Simulation summary

The (110) face of orthorhombic Hf4O (space group No. 43) (14.9 Å film) was studied in PBEsol, where its density of states within about 0.2 eV of the Fermi energy equals 0.780 states/eV per atom.